{"formula": "TiN/HfO2(2.61 nm)/SiO2(0.4 nm) MOS structure whose oxygen and contact planes respectively contain 2 N and 4 Ir", "xc": "Tsu-Esaki tunnelling with the PBEsol/HSE06 barrier and PBEsol band mass", "log₁₀ of the gate current density Jg [A/cm²]": -7.03}
{"formula": "NbN/1.8 nm HfO2/1 nm SiO2 (cap plane: 1 Sr, O plane: 3 N, 2nd-plane vacancies: 2)", "xc": "Tsu-Esaki tunnelling with the PBEsol/HSE06 barrier and PBEsol band mass", "log₁₀ of the gate current density Jg [A/cm²]": -6.73}
{"formula": "TiC metal gate on 1.8 nm of HfO2 over a 0.7 nm SiO2 interfacial layer (3 N introduced into the oxygen plane, 4 Al into the contact plane, 2 B into the second plane)", "xc": "Tsu-Esaki tunnelling with the PBEsol/HSE06 barrier and PBEsol band mass", "log₁₀ of the gate current density Jg [A/cm²]": -3.49}